Calculated properties

* CuPt-ordered In2PAs (space group R3m), +0.5% uniaxial strain along [0001]: PBE0 calculated bandgap energy 1.2 eV
* Cd3In2GeO8 (space group Cm), -1% biaxial strain in the (001) plane: DFT (PBEsol) maximum distance from O to its first-shell neighbors 2.266 Å, strain perpendicular to the (001) plane 1.593 %